Computed values

* Pd2Ti5 in I4/mmm: EAM (force field) (remark: doubtful: it relaxed to a cell whose proportions differ from the given one's by over 8%) lowest optical phonon frequency at Γ (imaginary shown as negative) 98.02 cm-1
* MnNi3Co in I4mm: MEAM (force field) lowest optical phonon frequency at Γ (imaginary shown as negative) 165.1 cm-1
* C5Si4Sn in Cm: GFN1-xTB (tight binding) lowest optical phonon frequency at Γ (imaginary shown as negative) 135.4 cm-1
* Co2Ni3Pd2 in C2/m: EAM (force field) lowest optical phonon frequency at Γ (imaginary shown as negative) 101.9 cm-1